First-principles data

Calculations on a neutral Cu vacancy (10-fold site) in MgCuAs in P3m1 (supercell size: 54 atoms, reference: pure elements) with HSE06 (remark: doubtful: it includes the strain energy of another functional's geometry) yield a ΔE$_f$ of -0.19 eV.
Calculations on a neutral N vacancy (site 1 of 2) in Sc$_2$Hf$_3$NbN$_6$ in C2/m (supercell size: 36 atoms, reference: pure elements) with PET-OMAD-S (machine-learned potential) yield a ΔE$_f$ of 3.72 eV.
Calculations on the point defect Rh_Mg⁰ in tetragonal HfMgRh4Zn2 in P4/mmm (32-atom cell, from the pure elements) with r2SCAN yield a ΔE$_f$ of 1.92 eV.
With rev-vdW-DF2, we obtain for neutral Mo on the W site (next to 3 As and 4 P) in ordered W$_{0.5}$Mo$_{0.5}$P$_{1.25}$As$_{0.75}$ in Cm (supercell size: 36 atoms, reference: pure elements) (remark: doubtful: it includes the strain energy of another functional's geometry) a ΔE$_f$ of -0.54 eV.
With r2SCAN+SOC, we obtain for a neutral C vacancy (next to 3 Hf and 3 Ti) in Hf$_2$WTiC$_4$ in R3m (supercell size: 32 atoms, reference: pure elements) a ΔE$_f$ of 1.33 eV.
Calculations on a neutral Zn vacancy (site 2 of 3) in Zn$_6$Se$_5$Te in P31m (supercell size: 36 atoms, reference: pure elements) with r2SCAN yield a ΔE$_f$ of 3.48 eV.
With AM05, we obtain for a neutral Au vacancy (site 2 of 2) in PdAu$_6$Sn in P$\bar{6}$m2 (supercell size: 24 atoms, reference: pure elements) (remark: doubtful: it includes the strain energy of another functional's geometry) a ΔE$_f$ of 0.98 eV.
With HSE06, we obtain for a neutral Cu self-interstitial in RbCu$_2$Br$_3$ in Cmcm (supercell size: 24 atoms, reference: pure elements) (remark: doubtful: it includes the strain energy of another functional's geometry) a ΔE$_f$ of 2.91 eV.
With LDA, we obtain for neutral Zn on the Ag site in Zr$_4$AgZn in P4/mmm (supercell size: 24 atoms, reference: pure elements) (remark: doubtful: it includes the strain energy of another functional's geometry) a ΔE$_f$ of 0.13 eV.
With PBEsol, we obtain for a neutral O vacancy (site 4 of 4) in MgCrP$_2$O$_7$ in C2 (supercell size: 33 atoms, reference: pure elements) a ΔE$_f$ of 4.16 eV.
With SevenNet-l3i5 (machine-learned potential), we obtain for a neutral Ca vacancy (4-fold site) in Ca$_3$Cu$_8$Ga$_3$ in P$\bar{1}$ (supercell size: 28 atoms, reference: pure elements) a ΔE$_f$ of 2.31 eV.
Calculations on a neutral Mg vacancy in MgPt$_5$Ga in P4/mmm (supercell size: 28 atoms, reference: pure elements) with r2SCAN yield a ΔE$_f$ of 3.53 eV.
With PBEsol, we obtain for a neutral Au interstitial in Au4In7Bi in P-43m (24-atom cell, from the pure elements) a ΔE$_f$ of 0.77 eV.
Calculations on a neutral O vacancy (site 3 of 3) in BaTiO$_3$ in C2/m (supercell size: 30 atoms, reference: pure elements) with PBEsol yield a ΔE$_f$ of 5.63 eV.
With PBEsol, we obtain for a neutral Cl vacancy (next to 3 Mg) in MgAgCl$_3$ in P2$_1$/m (supercell size: 40 atoms, reference: pure elements) a ΔE$_f$ of 4.14 eV.
Calculations on neutral Co on the Ag site in Co$_2$AgAl$_2$ in R3m (supercell size: 35 atoms, reference: pure elements) with r2SCAN+rVV10 (remark: doubtful: it includes the strain energy of another functional's geometry) yield a ΔE$_f$ of 0.06 eV.
Calculations on the neutral O interstitial in Cs$_2$ZnS$_2$ in Ibam (supercell size: 30 atoms, reference: pure elements) with r2SCAN yield a ΔE$_f$ of -0.94 eV.
With PBEsol, we obtain for a neutral Se-on-Sb antisite (site 3 of 4) in a sheet of Bi2Sb4SeTe8 (30-atom cell, from the pure elements) a ΔE$_f$ of 1.17 eV.
Calculations on a neutral Na vacancy in NaAuPbTe$_2$ in P$\bar{1}$ (supercell size: 30 atoms, reference: pure elements) with r2SCAN+SOC (remark: doubtful: it includes the strain energy of another functional's geometry) yield a ΔE$_f$ of 2.42 eV.
Calculations on the neutral O interstitial in Sr$_8$BiSb$_5$ in I$\bar{4}$ (supercell size: 28 atoms, reference: pure elements) with HSE06 (remark: doubtful: it includes the strain energy of another functional's geometry) yield a ΔE$_f$ of -2.89 eV.
With PBEsol, we obtain for a neutral Ca vacancy (site 1 of 3) in Ca5MnSe6 in C2/m (36-atom cell, from the pure elements) a ΔE$_f$ of 5.00 eV.
Calculations on a neutral Cu vacancy in BaCuO$_2$ in P4/mmm (supercell size: 32 atoms, reference: pure elements) with SevenNet-0 (machine-learned potential) yield a ΔE$_f$ of 0.80 eV.
With HSE06, we obtain for neutral Zn on the Ga site (site 2 of 3) in Ca$_2$Zn$_3$Ga$_4$Al in P$\bar{4}$m2 (supercell size: 40 atoms, reference: pure elements) (remark: doubtful: it includes the strain energy of another functional's geometry) a ΔE$_f$ of 0.24 eV.
Calculations on a neutral La vacancy in LaPO$_4$ in P2$_1$/c (supercell size: 24 atoms, reference: pure elements) with LDA (remark: doubtful: it includes the strain energy of another functional's geometry) yield a ΔE$_f$ of 15.92 eV.
Calculations on a neutral O self-interstitial in KLi$_6$IrO$_6$ in R$\bar{3}$m (supercell size: 28 atoms, reference: pure elements) with PBEsol yield a ΔE$_f$ of 0.79 eV.
With r2SCAN, we obtain for a neutral Si vacancy (11-fold site) in Ta2Ru3Si2 in R3m (28-atom cell, from the pure elements) a ΔE$_f$ of 5.17 eV.
Calculations on neutral Al on the Ni site in Nb$_2$NiAl$_3$ in P6$_3$/mmc (supercell size: 36 atoms, reference: pure elements) with MACE-MPA-0 (machine-learned potential) yield a ΔE$_f$ of 0.84 eV.
With PBEsol, we obtain for a neutral Co-on-Hf antisite in Hf2Co3Si4 in P21/c (36-atom cell, from the pure elements) a ΔE$_f$ of 2.81 eV.
Calculations on a neutral Ru vacancy (site 3 of 3) in TaRu$_3$ in C2/m (32-atom simulation cell, Ta-rich chemical potentials) with PET-OMAD-S (machine-learned potential) yield a ΔE$_f$ of 2.37 eV.
Calculations on a neutral H self-interstitial in RbMgH$_2$F in P4/mmm (supercell size: 40 atoms, reference: pure elements) with AM05 (remark: doubtful: it includes the strain energy of another functional's geometry) yield a ΔE$_f$ of 2.40 eV.
Calculations on a neutral N self-interstitial in Ti$_4$InSbN$_2$ in P$\bar{6}$m2 (supercell size: 32 atoms, reference: pure elements) with PET-OMAD-S (machine-learned potential) yield a ΔE$_f$ of -0.04 eV.
Calculations on neutral As on the In site (site 1 of 5) in In$_5$AlAs$_4$Sb$_2$ in P1 (supercell size: 24 atoms, reference: pure elements) with PBEsol yield a ΔE$_f$ of 1.48 eV.